| formula | symmetry | system | method | remark | result |
|---|---|---|---|---|---|
| amorphous InGaZnO_x (In/Ga/Zn molar ratio 3/1/2) | - | O atom (bonded to 2 In and 1 Zn; to 3 In and 1 Zn without the defect; 2.90 Å from the defect) at interstitial H (charge +1; as a hydroxyl; nearest metals In at 2.6 Å, In at 2.7 Å, In at 2.7 Å, Zn at 2.9 Å and Ga at 3.0 Å) | HSE06 on r2SCAN geometries | such values missed their lab check; a learned potential made the glass; the structure isn't a minimum in HSE06 | quadrupole coupling C_Q of ¹⁷O 4.79 MHz |
| the gas-phase dissociative ionization e⁻ + LaBr → La + Br⁺ + 2 e⁻ | - | - | CCSD(T)//ωB97X-D3(BJ) | not checked against measurements; includes a large, rough spin-orbit shift; a ground state's spin is unsure; spin-contaminated; an atom's spin-orbit lowering may be too small | thermochemical threshold energy at 0 K 16.01 eV |
| β-Si3N4 | P63/m | C on Si's site next to a vacancy of N, charge +3, on the N site with 3 Si at 1.73 Å | r2SCAN meta-GGA | such values missed their lab check | initial-state N 1s binding-energy shift from the perfect crystal (one atom 1.8 Å from the defect's centre) 3.12 eV; initial-state N 1s binding-energy shift from the perfect crystal (mean over 2 atoms 1.9 Å from the defect's centre) 2.85 eV; initial-state N 1s binding-energy shift from the perfect crystal (mean over 2 atoms 3.0 Å from the defect's centre, the lower in value of 2 sorts there) 1.69 eV; initial-state N 1s binding-energy shift from the perfect crystal (one atom 3.0 Å from the defect's centre, the higher in value of 2 sorts there) 2.17 eV; initial-state N 1s binding-energy shift from the perfect crystal (one atom 3.3 Å from the defect's centre) 1.94 eV; initial-state N 1s binding-energy shift from the perfect crystal (one atom 3.9 Å from the defect's centre) 2.17 eV |
| elementary step CH3CH* → CH3* + CH* on NiAl(110) with mixed Al/Ni termination | - | - | optB88-vdW//rev-vdW-DF2 | the same calculation in rev-vdW-DF2 missed its lab check | activation barrier from the adsorbed reactant 1.11 eV |
| Ru | P63/mmc, hexagonal | vacancy-trapped oxygen, O next to 3 Ru | r2SCAN meta-GGA | not checked against measurements | binding energy of interstitial O to the vacancy (positive if they attract, without zero-point energy) 2.55 eV; binding energy of interstitial O to the vacancy (positive if they attract, with zero-point energy) 2.59 eV |
| RuOCl + Cl⁻ channel of DEA to gaseous RuOCl2 | - | - | CCSD(T)//ωB97X-D3(BJ) | not checked against measurements; some of this molecule's thresholds have a large triples correction; a ground state's spin is unsure; spin-contaminated | thermochemical threshold energy at 0 K 0.08 eV |
| Ba1 O3 Ti1 | P4mm, tetragonal | tetragonal perovskite structure, in tension along [001], other stresses relaxed | DFT (PBEsol) | in r2SCAN the structure is unstable, or nearly so, even before it's strained | true tensile stress (at 1% tensile strain) 0.92 GPa; true tensile stress (at 2.5% tensile strain) 1.99 GPa; true tensile stress (at 5% tensile strain) 3.12 GPa; true tensile stress (at 7.5% tensile strain) 3.73 GPa; true tensile stress (at 8.8% tensile strain) 3.94 GPa; true tensile stress (at 10% tensile strain) 4.02 GPa |
| Cr (single atom) / free-standing pristine 1L 1T-ZrS2 | - | - | HSE06+rVV10 on r2SCAN+rVV10 geometries | not checked against measurements; may not be converged; assumes that the spin changes freely | barrier to pass through the sheet from where it lands 3.36 eV |
| dipolar dissociation (DD) channel e⁻ + RuH(PF3)4 → [PF3]⁻ + [RuH(PF3)3]⁺ + e⁻ (gas phase) | - | - | PBE0-D3(BJ)//ωB97X-D3(BJ) | not checked against measurements | thermochemical threshold energy at 0 K 9.34 eV |
| N on O's site in amorphous In-Ga-Zn oxide (In:Ga:Zn = 2:2:1) | - | at an O site originally bonded to Ga at 1.89 Å, In at 2.08 Å, In at 2.09 Å | HISS | a learned potential made the glass; not checked against measurements, and a related check on crystals missed; a single hole may be bound too weakly; one site in one model | effective correlation energy U -0.89 eV |
| bond scission of adsorbed Al(CH3O)Cl that gives AlCl* and CH3O* on the Al-terminated (110) surface of Al3Ta | - | - | RPBE//rev-vdW-DF2 | the saddle has no imaginary mode on a rigid slab | activation barrier from the adsorbed reactant 0.78 eV |
| reaction Mo((CH3)3CN)(N(CH3)2)* → Mo((CH3)3CN)* + N(CH3)2* on Si-terminated Mo3Si(110) | - | - | harmonic transition-state theory on RPBE//rev-vdW-DF2 | - | log10 of the forward rate constant in s⁻¹ (200 °C) 1.3; log10 of the forward rate constant in s⁻¹ (300 °C) 3.3; log10 of the forward rate constant in s⁻¹ (400 °C) 4.7; log10 of the backward rate constant in s⁻¹ (300 °C, per site at unit coverages) 7.8 |
| atomic N on the bare (110) face of rutile TiO2 | - | coverage 0.87 per nm² | rev-vdW-DF2//r2SCAN+rVV10 | not checked against measurements; depends on the slab's thickness; at best metastable, as a reacted form is lower in r2SCAN+rVV10 | adsorption energy (negative if bound) -1.52 eV; adsorption energy (against half a free N2 molecule) 3.64 eV |
| InGaZnO4 | P2/m | Tc on Ga's site, with its cations ordered, net spin 1 μB at charge +3 and 2 μB at charge +2 | DD-r2SCAN | such values missed their lab check | emission width at 0 K (electron capture at charge +3) 0.52 eV |
| gaseous AlCl | - | name: aluminium monochloride | r2SCAN-D4//ωB97X-D3(BJ) | this method's mean absolute error is over its lab check's limit | vertical ionization energy 9.08 eV |
| diffusion of the Cu vacancy along the (101)[010] symmetric tilt grain boundary in θ-CuAl2 | - | - | DFT (PBEsol) | not checked against measurements; a lower structure of the clean boundary exists | segregation energy from the same defect in bulk CuAl2 (negative if bound) -0.09 eV |
| the aqueous cleavage of the Y-O bond of Y(OH)2(H2O)-OSi(OH)3 (a cluster model of a silicate of Y) by HF | - | 3 further explicit waters, etchant at 1 mol/L, a path on which the metal first binds the new group | LC-ωPBE-D3(BJ)/SMD//B3LYP-D4 | this method missed its lab check; includes the metal's uptake of water; the metal may hold too few waters; forms with a further bridge, which can be much lower, were left out | Gibbs energy of the reactant complex relative to the separated reactants (25 °C) -71.6 kJ/mol; Gibbs energy of the first transition state relative to the separated reactants (Y-F forms, 25 °C) -47.4 kJ/mol; Gibbs energy of the first intermediate relative to the separated reactants (with the bond whole and a new group other than water on the metal, 25 °C) -93.8 kJ/mol; Gibbs energy of the second transition state relative to the separated reactants (2 H transfers, 25 °C) -67.1 kJ/mol; Gibbs energy of the second intermediate relative to the separated reactants (with the bond whole and a new group other than water on the metal, 25 °C) -69.2 kJ/mol; Gibbs energy of the third transition state relative to the separated reactants (Y-O breaks, 25 °C) -50.9 kJ/mol |
| pristine CoSi2(111) terminated by a complete Si–Co–Si triple layer | - | surface Si atom (bonded to 3 Co and 2 Si, and to 2 O of the adsorbate; 0.1 Å above the adsorbate-free surface's top heavy atom) beside intact adsorbed O3, coverage 0.91 per nm² | r2SCAN on r2SCAN+rVV10 geometries | at best metastable, as a reacted form is lower | Bader charge of Si (ground state) 1.57 e; Bader charge of Si (with the core hole, counting its charge) 0.80 e |
| aqueous-phase deprotonation step [Co(C4H4O6)(H2O)3] → [Co(C4H3O6)(H2O)3]⁻ + H⁺ | - | ligand, in any protonation state: L-tartrate | ωB97M-V/SMD//B3LYP-D4 with no outer waters and a literature proton hydration energy | this method missed its lab check; the method's mean absolute error on like measurements is 4.1 log units | pKa at 25 °C 10.6; standard Gibbs energy of reaction at 25 °C 60.7 kJ/mol |
| hydrogen-terminated silicon (110) with one Si-H bond per top-layer atom | - | etch step (*Si)(*SiH)2SiH + HF(g) → (*Si)(*SiH)2SiF + H2(g) (HF replacing H), 1.25 nm² cell | HSE06-D3(BJ)//r2SCAN+rVV10 | its k-points omit Γ, so the gap may be too wide | calculated gap of the thin slab with its surface states (before the step) 2.51 eV; highest occupied level of the slab (before the step, relative to vacuum) -5.54 eV; lowest unoccupied level of the slab (before the step, relative to vacuum) -3.03 eV; calculated gap of the thin slab with its surface states (at the transition state) 2.48 eV; calculated gap of the thin slab with its surface states (after the step, with any gaseous product gone) 2.51 eV; highest occupied level of the slab (after the step, with any gaseous product gone, relative to vacuum) -5.70 eV |
| O2 adsorbed on bare RuAl(110) | - | coverage 1.00 per nm², intact | RPBE | the same calculation in r2SCAN+rVV10 missed its lab check; at best metastable, as a reacted form is lower in r2SCAN+rVV10 | adsorption energy (negative if bound) -1.61 eV |
| fourth transition state in the aqueous cleavage of the Si-N bond of SiF2-NH in the ring SiF2NH(SiH2NH)2 (a cluster model of silicon nitride) by acid hydrolysis with H3O⁺ | - | 3 further explicit waters, etchant at 1 mol/L, associative path; at this point: H transfer | ωB97M-V/SMD//B3LYP-D4 | - | Si-N Wiberg bond order (bond to the leaving group) 0.62; intrinsic atomic orbital charge on the central Si 1.93 e; intrinsic atomic orbital charge on the leaving N -1.09 e |
| amorphous Ta2O5 with 4.7 OH per 100 Å² of surface | - | reaction O-[C5H13O2Si]* + MoO2Cl2 → O-MoO2Cl* + [C5H13O2Si]Cl at a full inhibitor layer of trimethoxy(propyl)silane (bound by Si(nPr)(OMe)3 + H* → SiC5H13O2* + CH4O; 1.6 per nm²), less one molecule per cell,, 1.27 nm² cell | rev-vdW-DF2//r2SCAN+rVV10 | not checked against measurements; one patch of a glass that a learned potential made; the slab has a lower form | reaction energy (from the separated reactants to the adsorbed products) 0.00 eV |
| CH on Al/Ir-terminated IrAl(110) | - | - | rev-vdW-DF2 | - | net Bader charge on the adsorbate -0.46 e; work function change on adsorption (one adsorbate per 1.02 nm²) -0.27 eV; highest harmonic wavenumber of the adsorbate 3003 cm-1 |
| low quartz (SiO2) | - | defect pair of a carbon-for-oxygen substitution and copper in an interstitial position (C_O–Cu_i), charge +1, spin 1, about C1 symmetry, nucleus: C with 2 Si at 1.79 Å and 1 Cu at 1.90 Å, part of the defect and with the most spin | r2SCAN on HSE06 geometries | the ground state is unsure; in a test radical the isotropic part was over 25% off the all-electron value | isotropic ¹³C hyperfine coupling a 93.8 MHz; axial ¹³C hyperfine coupling b (A∥ = a + 2b) -26.2 MHz |
| dissociative ionization channel e⁻ + V(SiH3)3 → V(SiH3)2⁺ + SiH3 + 2e⁻ (gas phase, rearranged cation) | - | - | CCSD(T)//ωB97X-D3(BJ) | not checked against measurements; a large triples correction | thermochemical threshold energy at 0 K 7.70 eV |
| carbon-doped oxide (SiCOH) with one CH3 for every three Si (amorphous Si30C10O55H30 model) | - | reaction Si-O + H2 → Si-H + H-O of one molecule with one Si-O bond, at one 1.61 Å bond picked as typical, with the attacked Si bonded to 4 O, and the leaving O to 2 Si at an angle of 142° to the bond | r2SCAN on r2SCAN+rVV10 geometries | not checked against measurements; the glass is a bond-switching model | energy of the molecule beside the bond before it reacts (relative to the free gas and the empty glass) -0.03 eV |
| AlN(0001) with 0.75 ML NH2 and 0.25 ML NH3 on the top-layer Al atoms | - | band of the Al-N stretch of NH2 bonded to Al (mixed with the motion of the slab's own bonds; wag of NH2 bonded to Al; the lower in wavenumber of 2 such; 11 modes per cell), 1.0 nm² cell | DFT (PBEsol) | the slab has an unscreened polarization field | mean length of the stretching bonds 1.868 Å |
| trisilylamine adsorbed on bare Ta(110) | - | coverage 0.81 per nm², reacted: split into Si3NH3 (on Ta) and 6 × H (on Ta), 6 Si-H bonds opened | r2SCAN+rVV10 | - | nonlocal dispersion term of the adsorption energy -0.79 eV |
| gaseous SiHMeCl | - | name: chlorohydrido(methyl)silicon | CCSD(T)//ωB97X-D3(BJ) | not checked against measurements | vertical ionization energy 8.30 eV; adiabatic ionization energy 7.24 eV; vertical electron affinity 0.91 eV; anion vertical detachment energy 2.33 eV |
| MoH2(cyclo[CCHCHCHCH])Cp adsorbed on Mo(321) | - | - | rev-vdW-DF2 | some starts fell apart, so it may be short-lived | Mo-H bond length within the adsorbate 1.94 Å |
| gas-phase ion-pair formation e⁻ + BMe2(OH2) → BMe2⁻ + H2O⁺ + e⁻ | - | - | r2SCAN-D4//ωB97X-D3(BJ) | not checked against measurements | thermochemical threshold energy at 0 K 12.75 eV |